First-principles data

crystal	space group	functional	remark	result
V4IBr7	P3m1	LDA	not the ground state	hole mass (harmonic mean over directions) 2.660 m_e; largest spin moment on one atom 2.932 μB
LiTlO	R-3m	r2SCAN+D3(BJ)	doubtful	hole mass (harmonic mean over directions) 0.891 m_e
Al2SSe2	I41md	PBEsol	-	hole mass (harmonic mean over directions) 0.483 m_e; shear modulus (Hill average) 12.61 GPa; Young's modulus (Hill average) 32.85 GPa; elastic constant C11 74.12 GPa; elastic constant C12 13.01 GPa; elastic constant C13 9.42 GPa
SrCaSn4Se6	C2/m	rMS-RPBEl	-	hole mass (harmonic mean over directions) 0.156 m_e; energy of mixing from CaSn2Se3 and SrSn2Se3 in the Immm structure -1.844 meV/atom
YInSe3	R3m	r2SCAN+D3(BJ)	-	hole mass (harmonic mean over directions) 0.559 m_e
ScAsO4	Cmmm	PBEsol	-	hole mass (harmonic mean over directions) 1.765 m_e; shear modulus (Hill average) 106.5 GPa; Young's modulus (Hill average) 270.6 GPa; Poisson's ratio (Hill average) 0.271; longitudinal speed of sound in a polycrystal 8.382 km/s
MgZnHg2S4	I-42m	GLLB-SC	-	hole mass (harmonic mean over directions) 0.386 m_e
K4HCl2Br	P2/m	r2SCAN	doubtful	hole mass (harmonic mean over directions) 4.680 m_e
ScGa2AlO6	R-3	WC	-	hole mass (harmonic mean over directions) 2.352 m_e
BaHfAs2O8	C2/m	vdW-DF2	doubtful	hole mass (harmonic mean over directions) 3.538 m_e
Ba2ZrSnO6	P4/mmm	vdW-DF3-opt2	-	hole mass (harmonic mean over directions) 1.356 m_e
Mg2HfZrN4	P2/m	MS-PBEl	-	hole mass (harmonic mean over directions) 0.465 m_e